Simulation summary

Q: What does r2SCAN on HSE06 geometries give for the Ga_Hf–V_O pair in ordered Hf0.5Zr0.5O2 in Pc, #7 (polar o-phase, (001) planes stacked Hf/Zr/Hf/Zr, q = 0, spin state S = 1/2, O site with a first shell of 2 Hf + 1 Zr at d_avg = 2.11 Å, local symmetry ~C1) (remark: this charge is never the stable one)?
A: The total spin population on the Ga atoms is 0.42 electrons, the total spin population on the Hf atoms is 0.07 electrons, the total spin population on the O atoms is 0.41 electrons and the total spin population on the Zr atoms is 0.10 electrons.

Task: estimate the r2SCAN on HSE06 geometries result for the Ga_Zr–Ti_Zr pair in m-zirconium(IV) oxide (q = 0, S = 1/2, approximately C1 symmetry) (remark: a lower, rearranged state exists).
Answer: total spin population on the Ga atoms 0.00 electrons, total spin population on the O atoms 1.05 electrons, total spin population on the Ti atoms -0.04 electrons and total spin population on the Zr atoms -0.01 electrons